DFT results

According to HSE06 (relaxed in HSE06), F_i in amorphous InGaZnO4 generated with a cooling rate of 270 K/ps (fluoride when the charge is -1, F bridging Zn, Zn and In at 2.02, 2.16 and 2.22 Å respectively, Fermi level at the CB minimum, μ_F taken from ½F2) (remark: a learned potential made the glass; not checked against measurements; one site in one model) has a formation energy at charge -1 of -3.10 eV.

At the HSE06+D3(BJ)//r²SCAN+rVV10 level, a single Mo adatom on α-cristobalite SiO2(101) with 4.9 NH2 per nm² (no reaction with the surface) (remark: the same calculation in r2SCAN+rVV10 missed its lab check; the program warned about an electronic state; the surface is metastable, as it has a lower form) shows a −E_ads, relative to the free atom (positive for stable adsorption) of 0.67 eV.